First-principles data

According to HSE06, Re$_{4}$As$_{6}$Se$_{3}$ (R3m, no. 160) has a computed band gap of 0.08 eV.